## AsBr4K (space group Pnna)
HSE06 results
computed least direct gap: 3.91 eV

## Cs2SF6 (space group P-3m1)
HSE06 results
computed least direct gap: 5.26 eV

## Ba4SbTe2F7 (space group R3m)
HSE06+D3 results
computed least direct gap: 0.96 eV
density: 5.49 g/cm³
energy above competing phases: 35 meV/atom

## Cl7Lu3S (space group P3m1)
HSE06+D3 results
computed least direct gap: 4.91 eV
density: 4.52 g/cm³
energy above competing phases: 42 meV/atom

## Cs2P2Pt (space group I4/mmm)
HSE06 results
computed least direct gap: 1.04 eV

## ordered K0.4Na0.6AuH3 (space group I4/mmm)
HSE06 results
computed least direct gap: 1.33 eV

## NbS2ICl (space group P-1)
HSE06 results
computed least direct gap: 2.48 eV

## ordered Sr1.25Ca0.75Si (space group Pm)
HSE06 results
computed least direct gap: 0.83 eV